Computed values

r²SCAN+rVV10 run on amorphous SiO2 surface with 4.1 fluorine atoms per square nanometer, etch step (*O)SiF3 + COF2(g) → *OCOF + SiF4(g) (COF2 breaking the last Si-O back bond; once the site has reacted with 1 HF), four-coordinate Si site, Si-F = 1.56/1.57/1.57 Å and Si-O = 1.61 Å in the initial state, 1.61 Å bond dissociates, 1.45 nm² periodic cell (remark: this method missed its lab check on barriers; one patch of a glass that a learned potential made; one site of one small amorphous model; the surface is metastable, as it has a lower form) finished: energy barrier from the adsorbed reactants to the transition state = 1.21 eV, saddle-point energy relative to the separated-reactant asymptote = 0.93 eV, reverse barrier from the adsorbed products = 1.63 eV, effective barrier (largest energy rise from an earlier to a later state along the pathway, including desorption) = 1.21 eV
HSE06-D3(BJ)//r²SCAN+rVV10 run on otherwise adsorbate-free Si(111)-2×2 with adatoms, reaction H* + H* → H2(g) (recombinative desorption) at an adatom and the nearest rest atom (Si-H and Ge-H), 1.54 nm² surface cell (remark: r2SCAN+rVV10 missed its lab check on barriers) finished: barrier height = 2.14 eV, reverse barrier from the adsorbed products = 0.86 eV
r²SCAN+rVV10 run on (110)-oriented silicon terminated with one hydrogen per topmost surface atom, reaction Si-H* + Si2H6 → Si-SiH3* + SiH4, 1.25 nm² supercell (remark: this method missed its lab check on barriers) finished: E_a from the adsorbed state = 2.34 eV, ΔE‡ relative to the separated reactants = 2.12 eV
ωB97M-V//r²SCAN+rVV10 run on β-phase Si3N4(0001) with mixed surface termination, 6.0 NH2 plus 6.0 NH per nm², etch step (*N)2(*NH)SiF + CH2F2(g) → (*N)2SiF2 + *NH(CH2F) (CH2F2 breaking the Si-N back bond (to *NH)), 1.50 nm² surface cell (remark: r2SCAN+rVV10 missed its lab check on barriers) finished: intrinsic activation energy (relative to the adsorbed reactant) = 4.10 eV, saddle-point energy relative to the separated reactants = 3.81 eV, max_(i<j) (E_j − E_i) along the reaction path = 4.10 eV